CdAlGaSe$_4$ (No. 5) was studied in DFT-PBE (remark: doubtful: it includes the strain energy of another functional's geometry), where its mixing energy relative to CdGa$_2$Se$_4$ and CdAl$_2$Se$_4$ in the I$\bar{4}$ structure equals 0.410 meV atom⁻¹.